Within MACE-MPA-0 (machine-learned potential), V8CrTa [No. 12] is found to have a formation energy from the elements of 0.01 eV per atom.
Within SCAN+rVV10, C18H12 [No. 15] (at 1 GPa) is found to have an electron band mass of 1.15 m_e.